First-principles data

GaN with SiO$_{2}$ films on its polar faces, N atom (bonded to 1 Si at 1.77 Å and 3 Ga at 1.98 to 2.04 Å; bonded to the added Si; 1.4 Å into the GaN from the interface at the Ga face (0001) of GaN) at a Ga dangling bond (backed by three N) with Si in place of the Ga (charge +1; spin moment 1 μB; 0.8 Å into the GaN from the interface at the Ga face (0001) of GaN) in a stack / PBEsol ΔSCF on HSE06 geometries (remark: atoms' shifts narrowly missed their lab check; one small model of the interface) / initial-state contribution to the N 1s core-level shift relative to the same atom without the defect 0.97 eV / ΔE$_{B}$^final(N 1s), screening term only, vs. the same atom without the defect -0.01 eV
bare (110) face of InP, N atom (in N2, which has no bond to the surface; bonded to N; one of 2 alike) of reacted N2O (split into N2 (with no bond to the surface) and O (on P)), adsorption density 0.68 nm⁻² / r²SCAN ΔSCF on r²SCAN+rVV10 geometries (remark: not checked against measurements; other products may be lower) / N 1s BE shift due to initial-state effects (reference: N attached to one N in an isolated N$_{2}$O molecule) 0.70 eV
clean monoclinic HfO$_{2}$($\bar{1}$11) slab, N atom (bonded to N and C, and to Hf of the surface) of intact adsorbed benzotriazole, adsorption density 0.76 nm⁻² / r²SCAN ΔSCF on r²SCAN+rVV10 geometries (remark: not checked against measurements; at best metastable, as a reacted form is lower) / initial-state part of the N 1s shift (relative to N bonded to N and C in gaseous benzotriazole) 2.44 eV